When NbAsSe<sub>5</sub> (P2<sub>1</sub>/m) is calculated with r2SCAN+rVV10, the volume is 22.9 Å³ per atom. We ran DFT-r2SCAN on Ag<sub>6</sub>Se<sub>2</sub>S (P4<sub>2</sub>/mnm) and found that its electric field gradient V<sub>zz</sub> at Se is -16.2 ×10²¹ V/m², its EFG asymmetry parameter η at the Se site is 0.98, its electric field gradient V<sub>zz</sub> at S is -5.66 ×10²¹ V/m², its EFG asymmetry parameter η at the S site is 0.60, its magnitude of C<sub>Q</sub>(S) is 9.49 MHz and its highest ν<sub>NQR</sub>(S) is 5.02 MHz. We ran DFT-r2SCAN on MgTi<sub>2</sub>Pt<sub>4</sub>Zn (R-3m) and found that its unscreened free-carrier plasma energy ħω_p is 5.17 eV, its first (lowest) plasmon energy is 11.79 eV, its negative of the ratio of the real to the imaginary part of the permittivity at 633 nm is 0.08, its percentage of solar radiation absorbed by an opaque slab is 41 %, its VLT (10 nm film) is 34 % and its energy width ΔE of the hyperbolic window is 0.00 eV. We ran r2SCAN+rVV10 on K<sub>4</sub>Ce<sub>3</sub>InSe<sub>8</sub> (R-3m) and found that its current spin polarisation P is -2 %. We ran r2SCAN+rVV10 shifted to the HSE06 gap on LaAs3S6 (P21/m) and found that its refractive index in the long-wavelength limit is 3.09, its electronic contribution to the dielectric constant is 9.56, its 589 nm refractive index is 3.64, its Δn(λ → ∞) is 0.539, its birefringence Δn at 589 nm is 1.054 and its photon energy at which the direct absorption coefficient reaches 1 μm⁻¹ is 1.68 eV. We ran r2SCAN+rVV10 on antifluorite K<sub>2</sub>ReCl<sub>6</sub> (Fm-3m) and found that its Re spin moment magnitude (with SOC) is 1.77 Bohr magnetons. We ran DFT-r2SCAN on Ni2Pt3Zn4 (C2/m) and found that its ⟨V<sub>Bader</sub>⟩(Ni) is 11.4 Å^3, its ⟨V<sub>Bader</sub>⟩(Pt) is 18.2 Å^3 and its ⟨V<sub>Bader</sub>⟩(Zn) is 10.6 Å^3. When Ag<sub>2</sub>CuF<sub>5</sub> (Pbam) is calculated with r2SCAN+U, the first-neighbor distance r(Cu–F) is 1.90 Å and the first-neighbor distance r(Ag–F) is 2.28 Å.